Calculated properties

RPA on r²SCAN's orbitals predicts that amorphous Y₂Si₂O₇ with one added Al atom (+1 charge state, average over supercells) (remark: not checked against measurements; a learned potential made the glass; a lower path may be missing; charge or spin leaves the guest in some cells; an electronic state is unsure; from 1 of 2 cells) has a barrier change versus r2SCAN for 10 Å migration from the most stable site of 0.46 eV.

HSE06 ΔSCF on r²SCAN+rVV10 geometries gives a C atom (in C6H18N3Zr; bonded to 3 H and N; C-N 1.47 Å; one of 5 alike) of reacted Zr(NMe2)4 (split into C6H18N3Zr (on O and Zr) and C2H6N (on Zr)) on bare monoclinic ZrO2(-111) (coverage 0.75 per nm²) (remark: its lab check passed, but had no case like this; other products may be lower) a C 1s core-electron binding energy (CEBE) from the adsorbate-free substrate's vacuum level on a scale anchored to one measured line of 290.58 eV.